DFT results

Within r²SCAN, LiBeSi (P6$_3$/mmc) is found to have an enthalpy of formation of 0.01 eV atom⁻¹.
Within phonons alone in PBEsol, at 300 K, SrLaOs$_2$N$_4$ (I4/mmm) is found to have an electron mean free path at room temperature of 14.4 nm.